bare Si(100), with buckled dimers (p(2×2)), I atom (bonded to Si of the surface; one of 2 alike) of reacted SiI4 (split into I2Si (on Si) and 2 × I (on Si)), coverage 0.85 per nm²; r2SCAN ΔSCF on r2SCAN+rVV10 geometries (remark: not checked against measurements; other products may be lower); I 3d5/2 XPS chemical shift referenced to the I atom bonded to Si in the free SiI4 molecule -2.03 eV; initial-state contribution to the I 3d5/2 core-level shift relative to I bonded to Si in gas-phase SiI4 -0.26 eV; final-state component ΔE_final of the I 3d5/2 shift from I bonded to Si in SiI4 gas -1.77 eV